Simulation summary

crystal  case  method  remark  initial-state chemical shift of the Ga 1s binding energy from its mean in the defect-free film [eV]  initial-state chemical shift of the Ga 1s XPS binding energy from the same atom's defect-free value [eV]
amorphous Ga-Zn mixed oxide with a molar Ga-to-Zn ratio of 1:1  Ga atom (bonded to 4 O; 3.62 Å from the defect) at an O vacancy (charge +2; the missing O was bonded to 2 Ga and 1 Zn; nearest metals Ga at 2.7 Å, Ga at 3.2 Å, Ga at 3.3 Å, Zn at 3.4 Å and Ga at 3.5 Å)  r²SCAN  not checked against measurements; a learned potential made the glass; includes a lasting rearrangement of the glass; without the cell's charged background, about 0.2 eV higher per unit of positive charge; with the core hole its sign may differ  -0.27  -0.01